First-principles data

Mo(100) with one Mo atom 1.4 Å below the surface replaced by Sn
functional: rev-vdW-DF2
remark: this method missed its lab check on pure metals
substitution energy referenced to solid α-Sn and solid Mo: 0.45 eV
segregation energy ΔE_seg referenced to a like site 4.6 Å beneath the surface (negative values favour this site): -0.60 eV

Ta in place of one Si atom 0.6 Å below the Si-terminated hexagonal MoSi2(10-11) surface
functional: BEEF-vdW on rescaled rev-vdW-DF2 geometries
remark: the same calculation in rev-vdW-DF2 missed its lab check on pure metals
Ta_Si defect formation energy with chemical potentials from solid Ta and solid Si: 1.01 eV
segregation energy ΔE_seg referenced to a like site 4.5 Å beneath the surface (negative values favour this site): -0.73 eV